DFT results

With r2SCAN molecular dynamics, we obtain for the C knock-on in SiC (carborundum) (No. 186) (4H, [-1 0.52 0.48 0.73] PKA from one of the symmetry-inequivalent sites, CN = 4 (Si), 192-atom box, 0 K, E_PKA = 27.1 eV, 45° off a NN direction, impact parameter b = 0.9 Å for Si at 4.3 Å downrange, single run) a potential energy increase ΔU with respect to the ideal lattice after 23.77 fs of 17.95 eV, a potential energy increase ΔU with respect to the ideal lattice after 35.57 fs of 21.01 eV, a potential energy increase ΔU with respect to the ideal lattice after 53.82 fs of 22.30 eV, a potential energy increase ΔU with respect to the ideal lattice after 81.29 fs of 20.58 eV, a potential energy increase ΔU with respect to the ideal lattice after 121.29 fs of 19.94 eV and a potential energy increase ΔU with respect to the ideal lattice after 182.94 fs of 18.94 eV. With RPBE on r2SCAN geometries, we obtain for the F knock-on in AlF₃ (aluminium trifluoride) (α-AlF₃ structure, PKA bonded to 2 Al, 176-atom cell, T = 0 K, PKA direction [-0.58 -0.37 0.94 1], 82° off the closest bond direction, path passing 0.9 Å from the F atom 2.8 Å downstream, one run with E_PKA = 18.8 eV) (remark: not checked against measurements) a maximum potential energy along the trajectory relative to the perfect crystal of 12.65 eV. With r2SCAN molecular dynamics, we obtain for the O knock-on in HfO₂ (hafnium(IV) oxide) (baddeleyite-type monoclinic cell, a < b < c, β = 99°, recoil atom bonded to 3 Hf, 192-atom supercell at 0 K, PKA direction [0.28 -0.91 -1], 45° off the direction to a bonded neighbour, impact parameter 0.3 Å to the O atom 2.5 Å ahead, single trajectory, PKA energy 39.1 eV) (remark: the pseudopotentials are a few % off in the closest collision) a potential energy increase ΔU with respect to the ideal lattice after 27.53 fs of 14.15 eV, a potential energy increase ΔU with respect to the ideal lattice after 41.39 fs of 17.11 eV, a potential energy increase ΔU with respect to the ideal lattice after 61.7 fs of 26.13 eV, a potential energy increase ΔU with respect to the ideal lattice after 92.96 fs of 24.70 eV, a potential energy increase ΔU with respect to the ideal lattice after 140.1 fs of 22.52 eV and a potential energy increase ΔU with respect to the ideal lattice after 209.31 fs of 17.25 eV. Calculations on the Sb knock-on in Sb₂Te₃ (diantimony tritelluride) (tetradymite-type (R-3m), 6-fold Te coordination of the PKA, 140 atoms, 0 K, r2SCAN+rVV10 lattice constants, PKA direction [-1 0.39 0.61 0.14] in four-index hexagonal notation, 19° from the nearest PKA→neighbour bond vector, passing 1.0 Å from the Te atom 2.8 Å along its path, one run with E_PKA = 20.6 eV) with r2SCAN molecular dynamics yield a potential energy increase ΔU with respect to the ideal lattice after 6.94 fs of 0.45 eV, a potential energy increase ΔU with respect to the ideal lattice after 10.94 fs of 1.37 eV, a potential energy increase ΔU with respect to the ideal lattice after 15.07 fs of 3.21 eV, a potential energy increase ΔU with respect to the ideal lattice after 24.51 fs of 8.98 eV, a potential energy increase ΔU with respect to the ideal lattice after 34.26 fs of 5.86 eV and a potential energy increase ΔU with respect to the ideal lattice after 52.62 fs of 3.13 eV.